| Crystal | Symmetry | System | Theory | Remark | E_f [eV] |
|---|---|---|---|---|---|
| trigonal Al1 As1 In2 P2 | P3m1 | neutral v_In defect (site 1 of 4), 48-atom cell, μi = μi(pure element) | DFT-HSE06 | doubtful: it includes the strain energy of another functional's geometry | 3.83 |
| hexagonal Ga3 Hf3 Sb3 Ti7 | P-62m | neutral Ga_Sb defect, 32-atom cell, μi = μi(pure element) | DFT-r2SCAN | - | 0.15 |
| trigonal Br2 Ge1 La2 | P-3m1 | neutral Br_La defect, 35-atom cell, μi = μi(pure element) | r²SCAN+rVV10 | - | 3.26 |
| Ga3BN2As2 | Cm | neutral Ga vacancy (site 3 of 3), 32-atom cell, from the pure elements | DFT-HSE06 | doubtful: it includes the strain energy of another functional's geometry | 1.27 |
| tetragonal Cu1 Ga1 Zr4 | I422 | neutral Ga_Zr defect, 24-atom cell, μi = μi(pure element) | DFT-PBEsol | - | 0.16 |
| monoclinic O1 Rb2 S2 Zn2 | C2/m | neutral Oᵢ defect, 28-atom cell, μi = μi(pure element) | optB88-vdW | doubtful: it includes the strain energy of another functional's geometry | -0.90 |
| trigonal Al4 Ga1 In3 P8 | P3m1 | neutral v_P defect (site 8 of 8), 48-atom cell, μi = μi(pure element) | DFT-r2SCAN | - | 4.64 |
| orthorhombic Ga1 Sr4 Zn3 | Pmm2 | neutral v_Zn defect (site 1 of 3), 32-atom cell, μi = μi(pure element) | DFT-r2SCAN | - | 0.77 |
| tetragonal Al6 Co2 Ni3 Ru1 | I4mm | neutral Co_Ni defect (site 3 of 3), 24-atom cell, μi = μi(pure element) | DFT-r2SCAN | - | 0.31 |
| tetragonal Cu1 Ir3 | P4/mmm | neutral Cu_Ir defect (next to 12 Ir), 32-atom cell, Cu-rich growth conditions | DFT-r2SCAN | - | 0.88 |
| monoclinic Cu4 Ga1 Te5 | Cm | neutral v_Te defect (site 3 of 5), 30-atom cell, μi = μi(pure element) | r²SCAN+SOC | doubtful: it includes the strain energy of another functional's geometry | 1.45 |
| hexagonal Ge3 Mg2 O8 | P6₃mc | neutral v_Mg defect (6-fold site), 26-atom cell, μi = μi(pure element) | SevenNet-0 (machine-learned potential) | - | 8.78 |
| rhombohedral Mg3 N8 Ta3 Ti1 | R-3m | neutral v_Ta defect, 30-atom cell, μi = μi(pure element) | MACE-MPA-0 (machine-learned potential) | - | 8.92 |
| cubic Ca6 Ge1 O8 | Fm-3m | neutral Liᵢ defect, 30-atom cell, μi = μi(pure element) | DFT (LDA) | doubtful: it includes the strain energy of another functional's geometry | -0.41 |
| tetragonal Cl5 F1 Rb2 Re1 | I4mm | neutral v_Rb defect, 36-atom cell, μi = μi(pure element) | SevenNet-0 (machine-learned potential) | doubtful: the cell's symmetry or starting geometry may have kept it from a lower structure | 3.26 |
| rhombohedral Hf4 In1 Te8 | R-3m | neutral v_In defect, 52-atom cell, μi = μi(pure element) | DFT-r2SCAN | - | -0.29 |